DFT results

[r2SCAN] IrMg3O6 [R-3, rhombohedral], neutral point defect V(Mg), Mg-rich growth conditions: formation energy E_f = 7.85 eV